| compound | case | theory | remark | result |
|---|---|---|---|---|
| polar orthorhombic HfO$_{2}$ (space group 29) with cation-site Sc at 6.25% and compensating O vacancies on 1.56% of the O sublattice | (001) film at +1% biaxial strain, one quasi-random Hf30Sc2O63 cell, lowest unconstrained path found for polarization reversal in 32 formula units | DFT (LDA) | not checked against measurements; the path passes a structure below both polar states | switching barrier E$_{b}$ 32.9 meV per formula unit |
| polar orthorhombic (Pca21) ZrO2 | (011) film at 0% biaxial strain, uniform polarization reversal with the polar and spacer layers swapping roles | DFT (LDA) | not checked against measurements | switching barrier E$_{b}$ 41.8 meV per formula unit; ½ΔP on switching, c-axis component 56.4 μC/cm2 |
| wurtzite AlN co-doped with Sr (4.17% of cation sites) and Hf (4.17% of cation sites) | stress-free, one quasi-random Al44Sr2Hf2N48 cell, lowest unconstrained path found for polarization reversal in 48 formula units | DFT-r2SCAN | not checked against measurements | switching barrier E$_{b}$ 74.1 meV per formula unit |
| polar orthorhombic (Pca21) HfO2 with Y on 6.25% of the cation sites and Ta on 6.25% of the cation sites | (001) film at -2% biaxial strain, one quasi-random Hf28Y2Ta2O64 cell, uniform polarization reversal with the polar and spacer layers swapping roles | r2SCAN+rVV10 | not checked against measurements | switching barrier E$_{b}$ 76.5 meV per formula unit; E$_{reversed}$ − E$_{initial}$ (dopants fixed in place) -1.8 meV per formula unit; ½ΔP on switching, c-axis component 59.7 μC/cm2 |
| wurtzite AlN with 2.08% of the anions replaced by P | stress-free, Al48PN47 cell, uniform polarization reversal through the layered hexagonal structure | DFT-PBEsol | not checked against measurements | switching barrier E$_{b}$ 211.7 meV per formula unit; E$_{reversed}$ − E$_{initial}$ (dopants fixed in place) 0.0 meV per formula unit; ½ΔP on switching, c-axis component 132.4 μC/cm2 |
| polar orthorhombic HfO$_{2}$ (space group 29) with cation-site La at 12.5% and compensating O vacancies on 3.12% of the O sublattice | (001) film at -2% biaxial strain, one quasi-random Hf28La4O62 cell, lowest unconstrained path found for polarization reversal in 32 formula units | r2SCAN+rVV10 | not checked against measurements; the polar phase is strongly distorted | switching barrier E$_{b}$ 80.6 meV per formula unit |
| wurtzite GaN co-doped with Zn (37.5% of cation sites) and W (12.5% of cation sites) | stress-free, one quasi-random Ga24Zn18W6N48 cell, uniform polarization reversal through the layered hexagonal structure | HSE06 on r2SCAN+rVV10 geometries | not checked against measurements; a structure has almost no gap, so the k-mesh may be too coarse; an electronic state is unsure | switching barrier E$_{b}$ 216.2 meV per formula unit |
| HfO$_{2}$:(Mg,Nb) in the polar Pca2₁ phase, on 6.25% and 12.5% of cation sites respectively | stress-free, one quasi-random Hf26Nb4Mg2O64 cell, uniform polarization reversal with the polar and spacer layers swapping roles | DFT-PBEsol | not checked against measurements | switching barrier E$_{b}$ 64.1 meV per formula unit; E$_{reversed}$ − E$_{initial}$ (dopants fixed in place) 2.4 meV per formula unit; ½ΔP on switching, c-axis component 54.0 μC/cm2 |
| wurtzite GaN co-doped with Zn (16.7% of cation sites) and Ti (16.7% of cation sites) | (0001) film at -2% biaxial strain, one quasi-random Ga32Zn8Ti8N48 cell, lowest unconstrained path found for polarization reversal in 48 formula units | HSE06 on r2SCAN+rVV10 geometries | not checked against measurements | switching barrier E$_{b}$ 98.4 meV per formula unit |
| polar orthorhombic Hf$_{0.25}$Zr$_{0.75}$O$_{2}$ (space group 29) with cation-site Ba at 3.12% and compensating O vacancies on 1.56% of the O sublattice | stress-free, one quasi-random Zr24Hf7BaO63 cell, uniform polarization reversal with oxygen crossing the cation planes, through Pbcm | DFT-r2SCAN | not checked against measurements | switching barrier E$_{b}$ 143.4 meV per formula unit; E$_{reversed}$ − E$_{initial}$ (dopants fixed in place) 0.5 meV per formula unit; ½ΔP on switching, c-axis component 65.0 μC/cm2 |
| polar orthorhombic Hf$_{0.25}$Zr$_{0.75}$O$_{2}$ (space group 29) with cation-site Ga at 6.25% and compensating O vacancies on 1.56% of the O sublattice | stress-free, one quasi-random Zr23Hf7Ga2O63 cell, uniform polarization reversal with the polar and spacer layers swapping roles | DFT (LDA) | not checked against measurements | switching barrier E$_{b}$ 36.6 meV per formula unit; E$_{reversed}$ − E$_{initial}$ (dopants fixed in place) 25.4 meV per formula unit; ½ΔP on switching, c-axis component 47.1 μC/cm2 |
| polar orthorhombic Hf$_{0.5}$Zr$_{0.5}$O$_{2}$ (space group 29) with cation-site Zn at 3.12% and compensating O vacancies on 1.56% of the O sublattice | (001) film at -2% biaxial strain, one quasi-random Zr16Hf15ZnO63 cell, uniform polarization reversal through the tetragonal structure | DFT-r2SCAN | not checked against measurements | switching barrier E$_{b}$ 51.7 meV per formula unit; E$_{reversed}$ − E$_{initial}$ (dopants fixed in place) 12.9 meV per formula unit; ½ΔP on switching, c-axis component 54.3 μC/cm2 |
| polar orthorhombic HfO$_{2}$ (space group 29) with cation-site Sr at 6.25% and compensating O vacancies on 3.12% of the O sublattice | (001) film at 0% biaxial strain, one quasi-random Hf30Sr2O62 cell, lowest unconstrained path found for polarization reversal in 32 formula units | DFT (LDA) | not checked against measurements | switching barrier E$_{b}$ 29.0 meV per formula unit |
| polar orthorhombic Hf$_{0.5}$Zr$_{0.5}$O$_{2}$ (space group 29) with cation-site Lu at 6.25% and compensating O vacancies on 1.56% of the O sublattice | (111) film at +2% biaxial strain, one quasi-random Hf15Zr15Lu2O63 cell, lowest unconstrained path found for polarization reversal in 32 formula units | HSE06 on r2SCAN+rVV10 geometries | not checked against measurements | switching barrier E$_{b}$ 22.5 meV per formula unit |
| HfO$_{2}$:(La,Ta) in the polar Pca2₁ phase, on 6.25% and 6.25% of cation sites respectively | (001) film at -2% biaxial strain, one quasi-random Hf28La2Ta2O64 cell, uniform polarization reversal with the polar and spacer layers swapping roles | HSE06 on r2SCAN+rVV10 geometries | not checked against measurements | switching barrier E$_{b}$ 58.7 meV per formula unit |
| wurtzite GaN with Gd on 33.3% of the cation sites | (0001) film at +1% biaxial strain, one quasi-random Ga32Gd16N48 cell, lowest unconstrained path found for polarization reversal in 48 formula units | DFT (LDA) | not checked against measurements | switching barrier E$_{b}$ 52.1 meV per formula unit |
| wurtzite AlN co-doped with Mg (4.17% of cation sites) and Ge (4.17% of cation sites) | stress-free, one quasi-random Al44Mg2Ge2N48 cell, lowest unconstrained path found for polarization reversal in 48 formula units | DFT (LDA) | not checked against measurements | switching barrier E$_{b}$ 92.4 meV per formula unit |
| wurtzite ZnO with Si on 2.08% of the cation sites and compensating vacancies on 2.08% of the cation sites | stress-free, one quasi-random Zn46SiO48 cell, lowest unconstrained path found for polarization reversal in 48 formula units | DFT-PBEsol | not checked against measurements | switching barrier E$_{b}$ 52.3 meV per formula unit |
| HfO$_{2}$:Ti (Pca2₁, Ti on 12.5% of cation sites) | (111) film at +2% biaxial strain, one quasi-random Hf28Ti4O64 cell, lowest unconstrained path found for polarization reversal in 32 formula units | DFT-PBEsol | not checked against measurements; the saddle is unconfirmed | switching barrier E$_{b}$ 24.8 meV per formula unit |
| wurtzite AlN co-doped with Zn (16.7% of cation sites) and Ti (16.7% of cation sites) | (0001) film at -1% biaxial strain, one quasi-random Al32Zn8Ti8N48 cell, uniform polarization reversal through the layered hexagonal structure | r2SCAN+rVV10 | not checked against measurements | switching barrier E$_{b}$ 401.4 meV per formula unit; E$_{reversed}$ − E$_{initial}$ (dopants fixed in place) -2.3 meV per formula unit; ½ΔP on switching, c-axis component 133.8 μC/cm2 |
| wurtzite ZnO with Ca on 16.7% of the cation sites | stress-free, one quasi-random Zn40Ca8O48 cell, lowest unconstrained path found for polarization reversal in 48 formula units | DFT (LDA) | not checked against measurements | switching barrier E$_{b}$ 49.3 meV per formula unit |
| polar orthorhombic HfO$_{2}$ (space group 29) with cation-site Be at 3.12% and compensating O vacancies on 1.56% of the O sublattice | (111) film at -2% biaxial strain, one quasi-random Hf31BeO63 cell, uniform polarization reversal through the tetragonal structure | HSE06 on r2SCAN+rVV10 geometries | not checked against measurements; the tetragonal structure is distorted | switching barrier E$_{b}$ 40.3 meV per formula unit |
| wurtzite AlN with Zn on 16.7% of the cation sites and Zr on 16.7% of the cation sites | (0001) film at +1% biaxial strain, one quasi-random Al32Zn8Zr8N48 cell, uniform polarization reversal through the layered hexagonal structure | HSE06 on r2SCAN+rVV10 geometries | not checked against measurements | switching barrier E$_{b}$ 253.3 meV per formula unit |
| polar orthorhombic Hf$_{0.5}$Zr$_{0.5}$O$_{2}$ (space group 29) with cation-site Ba at 3.12% and compensating O vacancies on 1.56% of the O sublattice | (001) film at -1% biaxial strain, one quasi-random Zr16Hf15BaO63 cell, lowest unconstrained path found for polarization reversal in 32 formula units | DFT-PBEsol | not checked against measurements | switching barrier E$_{b}$ 30.9 meV per formula unit |